| compound | space group | system | method | remark | result |
|---|---|---|---|---|---|
| ordered W0.25Mo0.75Se2 | P-6m2 | Cl(Se) defect (site 2 of 4), 12.5% Cl-doped | r2SCAN+D3(BJ)+SOC | - | theoretical gap between the highest occupied and lowest unoccupied levels 0.000 eV |
| ZrPt4Hg3Au | Fmm2 | - | DFT-PBEsol | doubtful: the cell and its end members may not have kept one structure | mixing energy relative to ZrPt4Au4 and ZrPt4Hg4 in the I4/mmm structure 4.234 meV atom⁻¹ |
| TiMo3Al12 | Cm | W(Mo) defect (site 1 of 3), 1-in-6 replacement | PET-OMat-S (machine-learned potential) | - | energy of substitution 0.56 eV |
| TiNbCAs | P-6m2 | - | optB88-vdW | - | average DOS within approximately ±0.2 eV of the Fermi level 0.326 states/eV per atom |
| CaZrO3 | R-3 | - | SevenNet-0 (machine-learned potential) | without LO-TO splitting | highest optical phonon frequency at Γ 609 cm⁻¹ |
| TaMoS2Se2 | - | freestanding sheet | TASK | doubtful | WF 5.92 eV |
| Zr4RuRh | P4/mmm | - | OFR2 | - | theoretical bandgap 0.00 eV |
| hexagonal CsVCl3 | P63/mmc | (11-20) surface, 7.2 Å film | HSEsol | not the ground state | largest local magnetic moment (spin contribution) 2.613 Bohr magnetons |
| YMn2B2 | I4/mmm | (100) facet, d_slab = 3.4 Å | DFT (r2SCAN) | doubtful: it includes the strain energy of another functional's geometry | specific surface energy 1.92 J m-2 |
| BaFe2H6 | - | (10-11)-cut slab, film thickness ~9 Å, plane indexed on the ordered lattice | DFT (r2SCAN) | - | average DOS within approximately ±0.2 eV of the Fermi level 0.127 states/eV per atom; degree of spin polarisation around EF -1.82 %; largest local magnetic moment (spin contribution) 2.654 Bohr magnetons |
| Sc4TiO4Se4 | C2/m | (110) facet, d_slab = 10.1 Å | HSEsol | - | theoretical bandgap 1.32 eV |
| Fe3Co4Ni5 | P2/m | - | DFT (LDA) | - | average DOS within approximately ±0.4 eV of the Fermi level 0.996 states/eV per atom; degree of spin polarisation around EF -33.17 %; largest local magnetic moment (spin contribution) 2.596 Bohr magnetons |
| Y2Ni2Cu3 | C2/m | Cu(Ni) (q = 0) defect, 28 atoms per supercell | DFT-PBEsol | - | average DOS within approximately ±0.4 eV of the Fermi level 0.598 states/eV per atom |
| AuAl8 | I4/mmm | - | SevenNet-l3i5 (machine-learned potential) | - | elastic modulus C44 2.08 GPa; ν_VRH 0.459 |
| Y6Co2Zn | Immm | Fe(Co) defect (9-fold site), 1-in-8 replacement | r2SCAN+rVV10 | - | average DOS within approximately ±0.4 eV of the Fermi level 0.959 states/eV per atom; degree of spin polarisation around EF -17.38 %; net μ_spin per cell 2.054 Bohr magnetons; largest local magnetic moment (spin contribution) 2.371 Bohr magnetons |
| Sr6Sb3O2 | - | (101)-cut slab, thickness ≈ 15 Å, indices referred to the ordered cell, C substituted for the outermost O | DFT-PBEsol | - | average nearest-neighbor distance 2.699 angstrom; height difference Δz between the highest and lowest atoms 14.16 angstrom; distance from a substituted site to the nearest host atom in the film 2.469 angstrom |
| Mn3Sn | P63/mmc | (10-10) surface, 4.6 Å film | DFT (r2SCAN) | - | net magnetic moment μ 2.94 μB per atom |
| ordered Nb3Se0.25S0.75 | Fm-3 | - | DFT (LDA) | doubtful: it includes the strain energy of another functional's geometry | formation energy from the elements -0.30 eV per atom |
| rhombohedral Ba2BiTaO6 | - | Ta(Ba) (q = 0) defect, 40-atom supercell, referenced to the pure elements | r2SCAN+D3(BJ)-ATM | doubtful: it includes the strain energy of another functional's geometry | formation enthalpy 5.12 eV |
| Au8Ga2Sb | C2/m | - | DFT-PBEsol | - | V/N 17.7 Å³ per atom |
| ScRhNi4 | F-43m | Sc(Rh) (q = 0) defect, 24-atom supercell, referenced to the pure elements | DFT (r2SCAN) | - | formation enthalpy -1.51 eV |
| Bi2Ge3O9 | P63/m | - | hybrid DFT (HSE06) | - | formation energy from the elements -1.54 eV per atom |
| Sr3Mg4Y | P4/mmm | - | DFT-PBEsol | - | average DOS within approximately ±0.4 eV of the Fermi level 0.911 states/eV per atom |
| LaIr2PdAl4 | R-3m | - | PET-OMAD-S (machine-learned potential) | without LO-TO splitting | highest optical phonon frequency at Γ 335 cm⁻¹ |